{"formula": "KBeAsO4", "sg": "I-4", "xc": "r²SCAN", "ΔHf [eV atom⁻¹]": -2.09}
{"formula": "Li2CuPa2S6", "sg": "C2/m", "xc": "r²SCAN", "size of the spin moment per protactinium atom with spin-orbit interaction included [μB]": 0.38}
{"formula": "C6H18Br4N2Po", "sg": "Cc, No. 9", "xc": "r²SCAN+rVV10", "average atomic basin volume of nitrogen from Bader analysis [Å3]": 12.8, "average atomic basin volume of hydrogen from Bader analysis [Å3]": 5.7, "average atomic basin volume of carbon from Bader analysis [Å3]": 8.2, "average atomic basin volume of polonium from Bader analysis [Å3]": 34.9, "average atomic basin volume of bromine from Bader analysis [Å3]": 39.4}
{"formula": "Nb3 Ru4 Sc1", "sg": "Pmmm, No. 47", "xc": "r²SCAN", "per-atom electron population of the occupied Sc(3d) states": 1.8, "centre of gravity of the occupied Sc 3d states with respect to the Fermi energy [eV]": -2.92, "per-atom electron population of the occupied Nb(4d) states": 4.0, "centre of gravity of the occupied Nb 4d states with respect to the Fermi energy [eV]": -3.53, "per-atom electron population of the occupied Ru(4d) states": 7.3, "centre of gravity of the occupied Ru 4d states with respect to the Fermi energy [eV]": -3.37}
{"formula": "Rb3PrSm2Se6", "sg": "C2/m", "xc": "r²SCAN+rVV10", "Sm–Se nearest-neighbor distance [Å]": 2.94, "Pr–Se nearest-neighbor distance [Å]": 2.99, "Rb–Se nearest-neighbor distance [Å]": 3.40}
{"formula": "Co4 Fe1 Sc1", "sg": "F-43m, No. 216", "xc": "r²SCAN", "intensity reflection coefficient at 450 nm [%]": 60, "intensity reflection coefficient at 550 nm [%]": 57, "intensity reflection coefficient at 633 nm [%]": 64, "intensity reflection coefficient at 650 nm [%]": 65}
{"formula": "Al3 La2 Ni4", "sg": "Cmce, No. 64", "xc": "r²SCAN", "ΔHf [eV atom⁻¹]": -0.46}
{"formula": "K3Sr2WO6", "sg": "P-1", "xc": "HSE06", "theoretical Eg (direct) [eV]": 1.50}
{"formula": "Fe1 Sc2 Zr1", "sg": "Cmcm, No. 63", "xc": "r²SCAN", "plasma frequency ωp [eV]": 2.07, "√⟨v_F²⟩ [×10⁵ m/s]": 2.19, "ρ0 × λ [×10⁻¹⁶ Ω m²]": 28.3, "lowest Drude plasma frequency [eV]": 1.46, "maximum Drude plasma frequency [eV]": 2.79, "best-axis ρλ [×10⁻¹⁶ Ω m²]": 16.3}
{"formula": "Mn1 Na2 Te6 Zr2", "sg": "C2/m, No. 12", "xc": "r²SCAN+rVV10 shifted to the HSE06 gap", "theoretical absorption onset relative to the band gap [eV]": 0.28, "direct absorption onset at α = 10 μm⁻¹ [eV]": 1.32, "direct absorption coefficient at 589 nm [per μm]": 30, "maximum theoretical PV efficiency for a 0.5-micrometer-thick absorber (direct absorption only) [%]": 22.4}
{"formula": "Ca2Bi2Se5", "sg": "P-3m1", "xc": "r²SCAN + spin-orbit coupling", "spin splitting of the valence band [meV]": 0.00, "valence-band spin-splitting constant [eV Å]": 0.00, "conduction-electron spin splitting [meV]": 0.00, "spin-splitting coefficient αCB [eV Å]": 0.00}
{"formula": "Ni3Pd3Ge2Si", "sg": "P-62m", "xc": "r²SCAN", "Fermi-level DOS projected onto Ni 3d orbitals (per eV per Ni atom)": 0.26, "Fermi-level DOS projected onto Pd 4d orbitals (per eV per Pd atom)": 0.14, "Fermi-level DOS projected onto Ge 4s orbitals (per eV per Ge atom)": 0.044, "Fermi-level DOS projected onto Ge 4p orbitals (per eV per Ge atom)": 0.27, "Fermi-level DOS projected onto Si 3p orbitals (per eV per Si atom)": 0.23}